Compound	Symmetry	System	Theory	Specific surface energy [J/m2]
silver telluride AgTe2	No. 164	(10-10) facet	r2SCAN+rVV10	0.4
hafnium zirconium nitride Hf5ZrN4	No. 12	(401) facet	DFT-r2SCAN	2.2
MgZnSe2	Pmn21	(122) surface	r2SCAN+rVV10	0.6
LaPt4Cu intermetallic	No. 187	(21-31) facet	DFT-r2SCAN	1.6